First-principles data

[Ga(C₆H₅N₃)(H₂O)₅]³⁺ dissolved in water, octahedral, singlet, ligand bound by 1 ring N, protonated at ring N; ligand, in any protonation state: benzotriazole; ωB97M-V/SMD//B3LYP-D4 with no outer waters; Wiberg bond order between gallium and the coordinated ring nitrogen: 0.47; minimum Ga–water Wiberg bond order: 0.39; max. WBI(Ga–OH2): 0.40